{"formula": "hydrogenated amorphous carbon (a-C:H) with 36% H (modelled as C96H54)", "case": "reaction C=C + HF → C(F)-CH of one molecule with one C=C bond, at one 1.35 Å bond picked as typical, with the attacked C bonded to 3 C, and the double bond's other C to 1 H and 2 C at angles of 120° and 124° to the bond, at the transition state", "xc": "r2SCAN+rVV10", "remark": "the glass is a bond-switching model", "net Bader charge of the carbon atom under attack [e]": 0.00, "Bader charge of the double bond's other C [e]": -0.11, "AIM charge on the fluorine atom from the reactant molecule [e]": -0.74, "Bader charge q(H) of the transferred atom [e]": 0.30}